{"formula": "hexagonal iron monostannide", "xc": "r²SCAN", "G-modulus [GPa]": 53, "Young's modulus of elasticity [GPa]": 134}
{"formula": "Cu4Au5", "sg": "No. 139", "xc": "Ziman's formula (on r2SCAN's electron-phonon coupling, with PBEsol's spin-orbit correction)", "phonon-limited TCR at 300 K (r2SCAN, including any SOC correction) [% per K]": 0.345}
{"formula": "ordered Hf0.875Zr0.125O2(-311) slab", "sg": "No. 2", "xc": "r²SCAN", "γ_surf [J m⁻²]": 1.4}
{"formula": "Ca2TiRuO6", "sg": "No. 14", "xc": "r²SCAN", "remark": "the magnetic order is undecided", "E(lowest non-FM order) − E(FM) [meV per magnetic atom]": 0.0}
{"formula": "Hf2MoAl3", "sg": "No. 194", "xc": "r²SCAN", "bulk modulus B [GPa]": 142}
{"formula": "chromium monoarsenide(10-12) slab", "sg": "No. 194", "xc": "r²SCAN", "γ_surf [J m⁻²]": 1.2}
{"formula": "AgCu2SbS4", "sg": "I-42m", "case": "(213) surface", "xc": "r2SCAN+rVV10", "γ_surf [J m⁻²]": 0.5}
{"formula": "BaCaBi", "sg": "No. 129", "xc": "r2SCAN+rVV10", "G-modulus [GPa]": 19, "Young's modulus of elasticity [GPa]": 46}